We ran a mean-field microkinetic model on r2SCAN+rVV10//rev-vdW-DF2 (worse than guessing on published processes) on Rh deposition on Rh(111) by thermal ALD with sequential exposures to the amidinate Rh(Me-amd)(CO)2 and to B2H6 (doses: 10 Pa for 2 s then 100 Pa for 10 s, with 5 s purges, Me-amd: N,N'-dimethylacetamidinate) (remark: this model missed its lab check; the model has no sink for the precursor's carbon, so any that stays limits growth; saturation is unsure, as dense layers rebuild the surface; the slab's lower magnetic state isn't used; no growth of Rh, with solid B favoured; that may be false, as this functional puts deposition too far uphill) and found that its net per-cycle Rh growth at 200 °C is 0.00 atoms/nm². We ran r2SCAN meta-GGA on ZrO2 + 18.8 at.% Al (cation basis), orthorhombic Pbca, antipolar, with 4.69% of O sites empty to balance the dopant charge (fully relaxed Zr26Al6O61 supercell, one special quasi-random structure) (remark: not checked against measurements; the polar phase is strongly distorted) and found that its E − E_Pca2_1 is -6.1 meV per formula unit. When the gas-phase ion-pair formation e⁻ + Zr(GeH3)Cl3 → ZrCl3⁺ + GeH3⁻ + e⁻ is calculated with ωB97M-V//ωB97X-D3(BJ) (remark: not checked against measurements), the thermochemical threshold Eth(0 K) is 8.52 eV. We ran LAK on r2SCAN geometries on a Zn atom (bonded to 4 O; 3.83 Å from the defect) at an O vacancy (charge 0; the missing O was bonded to 3 In and 1 Zn; nearest metals Zn at 1.9 Å, In at 2.1 Å, In at 2.2 Å, In at 2.7 Å and Zn at 3.3 Å) in non-crystalline In-Zn oxide of metal composition In:Zn = 1:1 (remark: such values missed their lab check; a learned potential made the glass; the structure isn't a minimum in HSE06; it may ionize in a larger cell) and found that its ⁶⁷Zn quadrupole coupling constant (C_Q) is 29.5 MHz.